baddeleyite (ZrO2), Tc on the Zr site, charge 0, spin 3/2, about C1 symmetry, nucleus: Zr with 7 O at 2.05 to 2.26 Å, 3.19 Å from the atom with the most spin by PBEsol on HSE06 geometries (remark: hardly checked against measurements for such a metal; the isotropic part is numerically unsure by about 3 MHz; the isotropic part lacks core polarization) -> isotropic ⁹¹Zr hyperfine coupling a -7.86 MHz
HfZrO4 (Pc), complex formed by W on the Hf site and Mg on the Hf site, polar orthorhombic phase, Hf and Zr in alternate (001) planes, charge -1, spin 1/2, about C1 symmetry, nucleus: Zr with 7 O at 2.02 to 2.26 Å, 3.44 Å from the atom with the most spin by r2SCAN on HSE06 geometries (remark: hardly checked against measurements for such a metal; the isotropic part is numerically unsure by about 3 MHz; the isotropic part lacks core polarization; in a test radical the isotropic part was over 25% off the all-electron value) -> isotropic ⁹¹Zr hyperfine coupling a -13.4 MHz
zircon-type ZrSiO4, P on the Si site, charge -2, spin 1/2, about C1 symmetry, nucleus: Zr with 8 O at 2.10 to 2.34 Å, 3.1 Å from the atom with the most spin by HSE06 (remark: this charge is never the stable one; the isotropic part is numerically unsure by about 3 MHz; the isotropic part lacks core polarization) -> isotropic ⁹¹Zr hyperfine coupling a 7.17 MHz